Computed values

Calculations on the H-transfer step from adsorbed CH2CO to the Ru(10-11) surface, CH2CO* → CHCO* + H* with optB88-vdW//rev-vdW-DF2 (remark: the same calculation in rev-vdW-DF2 missed its lab check) yield a forward barrier E_a,fwd, referenced to the adsorbed reactant of 0.63 eV and a TS energy vs. gas-phase reactant of -1.86 eV.